First-principles data

With r²SCAN, we obtain for B6PdTi4 in P-6m2 a G of 127 GPa and a Young's modulus of 320 GPa.
Calculations on Be3PtTe4 in P4_2/mmc with r²SCAN+rVV10 yield a G of 26 GPa and a Young's modulus of 70 GPa.
With r²SCAN+rVV10, we obtain for GeTe4Tl2 in Pnma a G of 12 GPa and a Young's modulus of 31 GPa.
With r²SCAN, we obtain for Mg2Fe3Si3N8 in C2 a G of 94 GPa and a Young's modulus of 242 GPa.
With r²SCAN+rVV10, we obtain for Ca2Ti3O8 in C2/m a G of 59 GPa and a Young's modulus of 155 GPa.
Calculations on O26Sn7Ti6 in P2_1 with r²SCAN yield a G of 95 GPa and a Young's modulus of 244 GPa.
With r²SCAN, we obtain for Ba3O7Ta2 in I4/mmm a G of 71 GPa and a Young's modulus of 183 GPa.
With r²SCAN+rVV10, we obtain for GePo in R3m a G of 23 GPa and a Young's modulus of 57 GPa.
With r²SCAN, we obtain for RhSn in P2_13 a G of 63 GPa and a Young's modulus of 166 GPa.
With r²SCAN, we obtain for FNSn2Sr6 in Fm-3m a G of 34 GPa and a Young's modulus of 80 GPa.
Calculations on GeMn2O8Zn2 in C2/m with r²SCAN yield a G of 53 GPa and a Young's modulus of 144 GPa.
Calculations on GeO3Sn in R-3 with r²SCAN+rVV10 yield a G of 34 GPa and a Young's modulus of 83 GPa.